Compound  measured  Functional  Polycrystalline shear modulus in the Voigt-Reuss-Hill approximation [GPa]  Aggregate Young's modulus Y (VRH) [GPa]  Stiffness matrix element C11 [GPa]  Stiffness matrix element C12 [GPa]  Stiffness matrix element C13 [GPa]
wurtzite cadmium telluride  CdTe (F-43m): shear modulus 14.2 GPa; CdTe (cubic, F-43m): Young's modulus 36.52 GPa  DFT (LDA)  14.79  40.00  65.64  37.20  30.53